Simulation summary

Nb4NaK3O12 (Im-3m, #229) by GGA-PBEsol => me* 0.38 mₑ
ordered Cs1.5Na1.5As (P3m1, #156) by MACE-MPA-0 (machine-learned potential) => volume 40.6 A^3/atom
Sr3Ga2As4 (C2/c), -0.8% biaxial strain in the (100) plane by GGA-PBEsol => me* 0.29 mₑ
CrNb3Zr2N6 (P3m1, #156), antiferromagnetic order between adjacent (10-10) planes by HSE03 => magnetic moment per atom 0.00 Bohr magnetons per atom
Ga3Al2P4Bi (R3m, #160) by PET-MAD-S 1.6 (machine-learned potential) => G_VRH 37.89 GPa, VRH Young's modulus 95.98 GPa, elastic stiffness constant C11 122.2 GPa, elastic stiffness constant C12 43.05 GPa, elastic stiffness constant C13 37.33 GPa, elastic stiffness constant C33 136.8 GPa
Ti4PdCu (P4/mmm) by GGA-PBEsol => density of states within about 0.2 eV of the Fermi energy 0.557 states/eV per atom, G_VRH 57.91 GPa, VRH Young's modulus 153.5 GPa, elastic stiffness constant C11 237.7 GPa, elastic stiffness constant C12 68.91 GPa, elastic stiffness constant C13 132.5 GPa
TiNb3C2Ge2 (P3m1, #156) by LDA (VWN) => density of states within about 0.2 eV of the Fermi energy 0.491 states/eV per atom
FePbIn2Cl6 (R-3, #148) by GGA-PBEsol => magnetic moment per atom 0.40 Bohr magnetons per atom
CdPb2S3 (Amm2, #38) by SevenNet-0 (machine-learned potential) (remark: without LO-TO splitting) => highest optical phonon frequency at Γ 257 cm⁻¹
FeMn3Y2Si4 (P-4m2, #115) by PBEsol+DMFT => maximum dynamically screened moment of a d shell in the paramagnetic state 2.010 μ_B, highest instantaneous on-site magnetic moment of the d electrons 2.593 μ_B
t-Se, shear strain of +4.5% between the [11-20] and [0001] directions by HSE06+D3 => onset of the high-absorption region (α ≥ 10/μm) 2.640 eV, power reflection coefficient at 589 nm 24.45 %, RI at 589 nm 2.957, extinction coefficient κ (λ = 589 nm) 0.002, RI at 193 nm 1.897, extinction coefficient κ (λ = 193 nm) 0.964 [lab value: unstrained Se (hexagonal, P3121): refractive index = 2.9 (at 4000 nm, in the basal plane)]
Re2S2SeTe (Pm, #6) by r2SCAN+rVV10 => volume 20.5 A^3/atom
AgCaTeF (P4/nmm, #129), +1% uniaxial deformation along [001] by HSE => mean transverse normal strain -0.297 %
B19 WIr (Pmma), +1.2% uniaxial strain along [001] by r2SCAN+D3(BJ) => density of states within about 0.2 eV of the Fermi energy 0.612 states/eV per atom, strain energy 3.375 meV atom⁻¹, σ_uniaxial (tensile > 0) 6.297 GPa
WMo2TiSe8 (P3m1), +3.6% uniaxial strain along [11-20] by r²SCAN => density of states within about 0.4 eV of the Fermi energy 0.148 states/eV per atom
LiPd2Sb (Fm-3m) by mBEEF => calculated band gap Eg 0.00 eV